Calculated properties

## LiGaOS in Pmc2₁, orthorhombic
r2SCAN results
principal component of the electric field gradient at the lithium site: -0.145 ×10²¹ V/m²
electric field gradient asymmetry η at the lithium nucleus: 0.63
unsigned quadrupole coupling constant (QCC) of Li: 0.140 MHz
highest zero-field quadrupole resonance frequency of the Li nuclei: 0.075 MHz
principal component of the electric field gradient at the gallium site: -2.95 ×10²¹ V/m²
electric field gradient asymmetry η at the gallium nucleus: 0.04

## Ti₂Fe₂Ni₂GaAl in P4̄m2, tetragonal
r2SCAN results
principal component of the electric field gradient at the gallium site: 0.26 ×10²¹ V/m²
electric field gradient asymmetry η at the gallium nucleus: 0.00
unsigned quadrupole coupling constant (QCC) of Ga: 1.09 MHz
highest zero-field quadrupole resonance frequency of the Ga nuclei: 0.546 MHz
principal component of the electric field gradient at the aluminum site: 0.02 ×10²¹ V/m²

## W₃MoTe₂Se₆ in P6̄m2, hexagonal
r²SCAN+rVV10 results
principal component of the electric field gradient at the molybdenum site: -7.90 ×10²¹ V/m²
electric field gradient asymmetry η at the molybdenum nucleus: 0.00
unsigned quadrupole coupling constant (QCC) of Mo: 4.20 MHz
highest zero-field quadrupole resonance frequency of the Mo nuclei: 1.26 MHz
principal component of the electric field gradient at the tellurium site: -14.4 ×10²¹ V/m²
electric field gradient asymmetry η at the tellurium nucleus: 0.00

## PaCoAu in Cmcm, orthorhombic
r2SCAN results
principal component of the electric field gradient at the cobalt site: -7.88 ×10²¹ V/m²
electric field gradient asymmetry η at the cobalt nucleus: 0.73
unsigned quadrupole coupling constant (QCC) of Co: 80.0 MHz
highest zero-field quadrupole resonance frequency of the Co nuclei: 16.2 MHz

## SrZn₁₁Al in C2/m, monoclinic
r2SCAN results
principal component of the electric field gradient at the strontium site: 1.35 ×10²¹ V/m²
electric field gradient asymmetry η at the strontium nucleus: 0.24
unsigned quadrupole coupling constant (QCC) of Sr: 9.95 MHz
highest zero-field quadrupole resonance frequency of the Sr nuclei: 1.65 MHz
principal component of the electric field gradient at the aluminum site: 0.54 ×10²¹ V/m²
electric field gradient asymmetry η at the aluminum nucleus: 0.96

## Hf₄Zn₃Al in Pmm2, orthorhombic
r2SCAN results
principal component of the electric field gradient at the aluminum site: 2.28 ×10²¹ V/m²
electric field gradient asymmetry η at the aluminum nucleus: 0.02
unsigned quadrupole coupling constant (QCC) of Al: 8.06 MHz
highest zero-field quadrupole resonance frequency of the Al nuclei: 2.42 MHz

## ScMgIr in P6̄2m, hexagonal
r2SCAN results
principal component of the electric field gradient at the scandium site: 1.50 ×10²¹ V/m²
electric field gradient asymmetry η at the scandium nucleus: 0.08
unsigned quadrupole coupling constant (QCC) of Sc: 7.98 MHz
highest zero-field quadrupole resonance frequency of the Sc nuclei: 1.71 MHz
principal component of the electric field gradient at the magnesium site: -0.91 ×10²¹ V/m²
electric field gradient asymmetry η at the magnesium nucleus: 0.10

## SrGa₂(P₂O₇)₂ in P1̄, triclinic
r2SCAN results
principal component of the electric field gradient at the strontium site: 10.4 ×10²¹ V/m²
electric field gradient asymmetry η at the strontium nucleus: 0.85
unsigned quadrupole coupling constant (QCC) of Sr: 76.7 MHz
highest zero-field quadrupole resonance frequency of the Sr nuclei: 12.0 MHz